Simulation summary

Task: estimate the LDA result for tetragonal Al$_3$As$_2$Sb (I$\bar{4}$m2).
Answer: harmonic mean of the directional hole effective masses 0.213 m_0

Q: What does HSE06 give for rhombohedral KSbTe$_2$ (R$\bar{3}$m) (remark: doubtful)?
A: The harmonic mean of the directional hole effective masses is 0.932 m_0.

Q: What does LDA give for tetragonal Na$_2$MoOBr$_5$ (I4mm) (remark: not the ground state; doubtful: the gap is so narrow that the bands may be inverted)?
A: The harmonic mean of the directional hole effective masses is 1.846 m_0.

Task: estimate the mBJ result for rhombohedral Pb$_3$SnS$_3$Se (R3m).
Answer: harmonic mean of the directional hole effective masses 0.155 m_0

Task: estimate the PBEsol result for SnTiO3 (P21/m).
Answer: harmonic mean of the directional hole effective masses 1.212 m_0, G$_{VRH}$ 27.46 GPa, VRH Young's modulus 68.29 GPa, VRH Poisson's ratio 0.244 and longitudinal acoustic velocity (polycrystalline average) 4.011 km s⁻¹

Q: What does r2SCAN give for La2SeSHF (P-6m2) (2 + 2 superlattice)?
A: The harmonic mean of the directional hole effective masses is 1.805 m_0.

Q: What does PBEsol give for tetragonal KAg$_2$VO$_4$ (I$\bar{4}$2m)?
A: The harmonic mean of the directional hole effective masses is 0.963 m_0.

Task: estimate the PBEsol result for tetragonal CuAlSiSe$_4$ (I$\bar{4}$) (remark: doubtful).
Answer: harmonic mean of the directional hole effective masses 0.444 m_0

Q: What does LDA give for tetragonal Ba$_2$SeH$_2$ (I4/mmm) (remark: doubtful)?
A: The harmonic mean of the directional hole effective masses is 1.313 m_0.

Q: What does r2SCAN give for trigonal ordered Mg$_{0.125}$Hg$_{0.25}$Zn$_{0.625}$S (P3m1)?
A: The harmonic mean of the directional hole effective masses is 0.542 m_0.

Task: estimate the r2SCAN+rVV10 result for monoclinic ordered LuAl$_{0.5}$In$_{0.5}$O$_3$ (P2$_1$/c) (remark: doubtful).
Answer: harmonic mean of the directional hole effective masses 2.631 m_0

Task: estimate the MVS result for monoclinic TlNaCdO$_2$ (C2/m).
Answer: harmonic mean of the directional hole effective masses 1.202 m_0